Simulation summary

When the (0001) facet of MgV2Ru3 (No. 164) is calculated with r²SCAN, the surface energy γ is 2.5 J/m².
We ran r²SCAN on the (131) surface of TaFeB3 (Cmcm) (remark: on (131), with the saddle 0.13 eV below the gas) and found that its r²SCAN barrier height E_b for dissociative chemisorption of gaseous H2O is 0.00 eV.
In the lab, ZnGa2O4 (Fd-3m) shows a bulk modulus of 233 GPa (spinel). When spinel ZnGa2O4 is calculated with GGA-PBEsol, the bulk modulus B_0 is 187 GPa.
When the (211) facet of Nb4WSi3 (No. 140) is calculated with r²SCAN, the surface energy γ is 2.5 J/m².
We ran r²SCAN on the (102) surface of Cu16InB15Se32 (I-4) and found that its surface energy γ is 0.3 J/m².
We ran r²SCAN on ZnZr6N4 (No. 63) and found that its mean energy for a set of vacant lattice sites is 1.30 eV.
We ran r²SCAN on the (02-21) surface of Mn2Ga2Si (P-3m1) and found that its vacuum work function is 4.3 eV.
When ordered AgIn0.5Ga0.5Te2 (No. 82) is calculated with G₀W₀@r²SCAN (with r²SCAN's spin-orbit coupling added), the calculated direct bandgap E_g,dir (G0W0 with SOC) is 0.99 eV and the calculated energy of the minimum direct gap above E_g in G₀W₀ with SO coupling is 0.00 eV.